| formula | symmetry | method | result |
|---|---|---|---|
| Sr₂BiAlSe₅ | Cmc2₁, No. 36 | r²SCAN+rVV10 | distance to the next valence band 0.13 eV |
| Ta₄W₃Ir | Pmmm, No. 47 | DFT-r2SCAN | nearest neighbours (Ta–W) 2.75 Å; nearest neighbours (Ta–Ir) 2.78 Å |
| Zr2IrAl | P21/m | DFT-r2SCAN | volume 19.1 Å³/atom |
| YAu2Bi | Fm-3m | DFT-r2SCAN | interband ε2 (0.5 eV) 97; interband ε2 (0.75 eV) 76; interband ε2 (1 eV) 48; interband ε2 (1.25 eV) 37; interband ε2 (1.5 eV) 24; interband ε2 (2 eV) 22 |